{"formula": "tetragonal W-Ru-Ir compound W3RuIr2", "sg": "P4/mmm", "case": "(101) face, 8.0-Å-thick slab", "xc": "TM", "remark": "doubtful: it includes the strain energy of another functional's geometry", "surface energy [J m⁻²]": 3.83}
{"formula": "tetragonal Au-Cu compound AuCu", "sg": "I4_1/amd", "case": "(101) face, 10.3-Å-thick slab", "xc": "HSEsol+SOC", "theoretical energy band gap [eV]": 0.00}
{"formula": "hexagonal Nb-Au compound NbAu2", "sg": "P6/mmm", "case": "Ni_Au defect, 1 of 18 replaced", "xc": "r²SCAN", "substitution energy [eV]": -0.17}
{"formula": "cubic Cs2KMoBr6 (cesium potassium molybdenum bromide)", "sg": "Fm-3m", "xc": "r²SCAN", "total magnetic moment per atom [μ_B/atom]": 0.30}
{"formula": "BaMoF6 (barium molybdenum fluoride)", "case": "slab cut parallel to the (11-20) plane, around 11 Å in thickness, indices relative to the ordered structure's axes, outermost F exchanged for Br", "xc": "PBEsol", "theoretical energy band gap [eV]": 0.00}
{"formula": "Al4Hf2ZrC6", "sg": "R3m", "xc": "vdW-DF-cx", "near-Fermi-level density of states (DOS, window half-width ≈ 0.4 eV) [states/eV per atom]": 0.136}
{"formula": "orthorhombic Ti-In compound Ti5In", "sg": "Amm2", "xc": "r²SCAN", "near-Fermi-level density of states (DOS, window half-width ≈ 0.4 eV) [states/eV per atom]": 1.172}
{"formula": "tetragonal Y-Ru-Ni compound Y5Ru4Ni", "sg": "P4/mmm", "case": "(110) face, 9.5-Å-thick slab", "xc": "MACE-MPA-0 (machine-learned potential)", "surface energy [J m⁻²]": 1.27}
{"formula": "orthorhombic WSTe", "sg": "Pmma", "xc": "HSE12", "theoretical energy band gap [eV]": 1.47}
{"formula": "Ga3Al2SbN3As3", "sg": "P31m", "xc": "PET-MAD-S 1.6+D3(BJ) (machine-learned potential)", "minimum optical phonon frequency ω_min at the Γ point (imaginary modes negative) [1/cm]": 14.48}
{"formula": "trigonal Hf-Zr-Co compound HfZr2Co3", "sg": "P-3m1", "case": "(10-10) face, 7.7-Å-thick slab", "xc": "PBEsol+DMFT", "theoretical energy band gap [eV]": 0.00}
{"formula": "orthorhombic Mg-Zn compound Mg3Zn2", "sg": "Immm", "case": "(100) face, 6.6-Å-thick slab", "xc": "LDA", "E_vac − E_F [eV]": 4.10}